Compound	Symmetry	Theory	Bulk modulus [GPa]
D019 Ti3In	P63/mmc	DFT (r2SCAN)	116
HfPdZn	Cmcm	DFT (r2SCAN)	152
lanthanum silver oxysulfide	P4bm	DFT (r2SCAN)	76
HfCoGa2	I4mm	DFT (r2SCAN)	155
Hf2Ni3Sn2	R3m	DFT (r2SCAN)	150
ScHf2N2	Immm	DFT (r2SCAN)	178
Mg2Co3Ni	R-3m	DFT (r2SCAN)	123
C14H16N2O6Zn	P21/c	r2SCAN+rVV10	22
MnPt3Sb8	R-3	DFT (r2SCAN)	96
YPdPt4Al2	I4/mmm	DFT (r2SCAN)	181
Sr4MnRuO8	P4/mmm	r2SCAN+U	137
MnFe2(PO4)3	C2/c	r2SCAN+U	117